Simulation summary

Compound	Space group	Case	Functional	Remark	Result
h-BN	-	B-on-N antisite defect neighboring a B-on-N antisite defect, at the measured lattice, charge -1, spin 1/2, about Cs symmetry, nucleus: N with 3 B at 1.38 to 1.43 Å, 2.53 Å from the atom with the most spin	DD-PBE0 on HSE06 geometries	-	¹⁴N isotropic hyperfine coupling constant -1.40 MHz; ¹⁴N anisotropic hyperfine constant b (A∥ = a + 2b) -0.35 MHz; e²Qq/h (¹⁴N) 0.94 MHz; spin-up minus spin-down electron count in the atom's Voronoi cell -0.003 electrons
beta-Si3N4	P63/m	Mg on Si's site next to interstitial O, charge -1, spin 1/2, about Cs symmetry, nucleus: N with 2 Si at 1.64 to 1.65 Å and 1 Mg at 1.91 Å, 3.89 Å from the atom with the most spin	HSE06 hybrid DFT	-	¹⁴N isotropic hyperfine coupling constant 2.03 MHz; ¹⁴N anisotropic hyperfine constant b (A∥ = a + 2b) 0.69 MHz; e²Qq/h (¹⁴N) 1.61 MHz; η_EFG 0.32; spin-up minus spin-down electron count in the atom's Voronoi cell 0.011 electrons; s-orbital spin population in the atom's PAW sphere 0.001 electrons
sinoite (Si2N2O)	-	Sc atom occupying a Si lattice site, charge 0, spin 1/2, about C1 symmetry, nucleus: N with 2 Si at 1.66 to 1.68 Å and 1 Sc at 1.99 Å, 3.04 Å from the atom with the most spin	HSE06 hybrid DFT	-	¹⁴N isotropic hyperfine coupling constant 4.52 MHz; ¹⁴N anisotropic hyperfine constant b (A∥ = a + 2b) 1.97 MHz; e²Qq/h (¹⁴N) 1.34 MHz; η_EFG 0.46; spin-up minus spin-down electron count in the atom's Voronoi cell 0.037 electrons; s-orbital spin population in the atom's PAW sphere 0.002 electrons
wurtzite AlN	-	Os atom occupying an Al lattice site, charge -1, spin 1, about C3v symmetry, nucleus: N with 4 Al at 1.86 to 1.90 Å, 4.79 Å from the atom with the most spin, mean of 6 alike	DD-PBE0 on HSE06 geometries	-	¹⁴N isotropic hyperfine coupling constant 1.39 MHz; ¹⁴N anisotropic hyperfine constant b (A∥ = a + 2b) 0.20 MHz; e²Qq/h (¹⁴N) -0.42 MHz; spin-up minus spin-down electron count in the atom's Voronoi cell 0.006 electrons
wurtzite GaN	-	Mn atom occupying a Ga lattice site neighboring an In atom occupying a Ga lattice site, charge -1, spin 5/2, about Cs symmetry, nucleus: N with 2 Ga at 1.88 to 1.89 Å, 1 Mn at 2.06 Å and 1 In at 2.08 Å, 2.06 Å from the atom with the most spin	PBEsol on HSE06 geometries	-	¹⁴N isotropic hyperfine coupling constant 1.69 MHz; ¹⁴N anisotropic hyperfine constant b (A∥ = a + 2b) 0.39 MHz; e²Qq/h (¹⁴N) -1.23 MHz; spin-up minus spin-down electron count in the atom's Voronoi cell 0.100 electrons
monoclinic ZrO2	P21/c	N on O's site next to Y on Zr's site, charge +3, spin 1/2, on the O site with 3 Zr at a mean 2.09 Å, about C1 symmetry, nucleus: N with 2 O at 1.34 to 1.36 Å and 2 Zr at 2.42 to 2.62 Å, part of the defect and with the most spin	HSE06 hybrid DFT	-	¹⁴N isotropic hyperfine coupling constant 41.3 MHz; ¹⁴N anisotropic hyperfine constant b (A∥ = a + 2b) 40.1 MHz; e²Qq/h (¹⁴N) 4.94 MHz; η_EFG 0.41; spin-up minus spin-down electron count in the atom's Voronoi cell 0.646 electrons; s-orbital spin population in the atom's PAW sphere 0.022 electrons
ZB GaAs	-	S atom occupying an As lattice site neighboring a N atom occupying an As lattice site, charge 0, spin 1/2, about Cs symmetry, nucleus: N with 4 Ga at 2.04 to 2.08 Å, part of the defect, 2.08 Å from the atom with the most spin	HSE06 hybrid DFT	this charge is never the stable one; probably depends on the cell's size	¹⁴N isotropic hyperfine coupling constant 120 MHz; ¹⁴N anisotropic hyperfine constant b (A∥ = a + 2b) 2.13 MHz; e²Qq/h (¹⁴N) -0.32 MHz; η_EFG 0.03; spin-up minus spin-down electron count in the atom's Voronoi cell 0.093 electrons; s-orbital spin population in the atom's PAW sphere 0.037 electrons